formula & symmetry & system & method & remark & result \\
\hline
NaAlO2 & Pna21 & - & PBE & - & atomic volume 13 A^3/atom \\
Zr$_{4}$Co$_{7}$Ge$_{6}$ & Im$\bar{3}$m & Ti$_{Zr}$ center, 1 in 8 & rev-vdW-DF2 & doubtful: it includes the strain energy of another functional's geometry & substitution energy 0.6 eV \\
Hf$_{3}$ZrCN$_{3}$ & R3m & - & PBE & - & DOS within ~0.4 eV of E$_{F}$ 0.281 states/eV per atom \\
InGaSTe (100) & Pmn2$_{1}$ & 6.1 Å film & LDA & - & surface energy σ 0.7 J/m^2 \\
In$_{2}$GaAlO$_{6}$ & P$\bar{6}$m2 & neutral V$_{In}$ center, 30-atom cell, from the pure elements & PBEsol & - & E$_{f}$ 9.0 eV \\
CoNi$_{2}$Al$_{3}$ & P$\bar{3}$m1 & neutral V$_{Ni}$ center, 36-atom cell, from the pure elements & PBE & doubtful: it includes the strain energy of another functional's geometry & E$_{f}$ 0.9 eV \\
Pb$_{2}$SeTe (11$\bar{2}$0) & R$\bar{3}$m & 4.4 Å film & HSE06 & - & EA 3.2 eV \\
sodium yttrium chloride (11$\bar{2}$0) & R$\bar{3}$ & 7.0 Å film & PBE & - & EA 2.5 eV \\
antifluorite dimagnesium stannide (111) & Fm$\bar{3}$m & 15.6 Å film & PBEsol & - & average nearest-neighbour interatomic distance 2.878 Å; film thickness t from the outermost nuclear positions 13.08 Å; minimum nearest-neighbour distance 2.819 Å \\
WMo & Cmmm & - & PET-MAD-S 1.6 (machine-learned potential) & - & E$_{form}$ 0.0 eV atom⁻¹ \\
GdB12 & Fm-3m & (001) surface, 7.5 Å film & PBEsol & - & surface energy σ 3.9 J/m^2 \\
FeMnSSe (11$\bar{2}$0) & R3m & 3.5 Å film & WC & - & largest on-site spin moment 3.302 Bohr magnetons \\
AlB2-type hafnium diboride & P6/mmm & Ga$_{B}$ center, 1 in 16 & MACE-MPA-0 (machine-learned potential) & - & substitution energy 3.4 eV \\
Nb$_{5}$Te$_{4}$ (001) & I4/m & 7.3 Å film & PBEsol & - & work function 4.2 eV \\
magnesium germanium diarsenide & Pna2$_{1}$ & - & PET-OMat-S (machine-learned potential) & - & atomic volume 26 A^3/atom \\
YLuO$_{3}$ & C2/m & - & vdW-DF-C09 & doubtful & CBM effective mass 0.47 m₀ \\